{"formula": "C12H16CuN2O8", "sg": "P-1", "xc": "HSE06", "calculated minimum direct band gap [eV]": 4.45}
{"formula": "Rb2CdI2Cl2", "sg": "I4/mmm", "xc": "HSE06", "calculated minimum direct band gap [eV]": 3.40, "calculated electronic band gap Eg with SOC included [eV]": 3.08, "calculated minimum direct band gap with spin-orbit coupling [eV]": 3.08}
{"formula": "Cs₂LiTbCl₆", "sg": "No. 225", "xc": "HSE06", "remark": "4f levels left out", "calculated minimum direct band gap [eV]": 6.37}
{"formula": "NiPdO3", "sg": "C2/c", "xc": "HSE06", "calculated minimum direct band gap [eV]": 1.80}
{"formula": "CdAlBO₄", "sg": "No. 82", "xc": "HSE06", "calculated minimum direct band gap [eV]": 5.31, "calculated electronic band gap Eg with SOC included [eV]": 4.85}
{"formula": "CsEuTaS₄", "sg": "No. 11", "xc": "r2SCAN+rVV10", "calculated minimum direct band gap [eV]": 0.65, "calculated electronic band gap Eg with SOC included [eV]": 0.46}
{"formula": "Tl₃OF", "sg": "No. 11", "xc": "r2SCAN+rVV10", "calculated minimum direct band gap [eV]": 1.14, "calculated electronic band gap Eg with SOC included [eV]": 0.71}
{"formula": "Li2TaNbRu2Si2", "sg": "P-4m2", "xc": "HSE06", "calculated minimum direct band gap [eV]": 2.10, "calculated electronic band gap Eg with SOC included [eV]": 0.87, "calculated minimum direct band gap with spin-orbit coupling [eV]": 1.96}
{"formula": "Zn3Se2S", "sg": "Cc", "xc": "HSE06", "calculated minimum direct band gap [eV]": 2.68, "calculated electronic band gap Eg with SOC included [eV]": 2.59}
{"formula": "Rb2HAsO4·6H2O", "sg": "Cc", "xc": "r²SCAN", "calculated minimum direct band gap [eV]": 5.06}
{"formula": "Cs2CuAmBr6", "sg": "Fm-3m", "xc": "HSE06", "calculated minimum direct band gap [eV]": 1.10}
{"formula": "CuSc₂InS₄", "sg": "No. 63", "xc": "HSE06", "calculated minimum direct band gap [eV]": 1.07, "calculated electronic band gap Eg with SOC included [eV]": 0.75}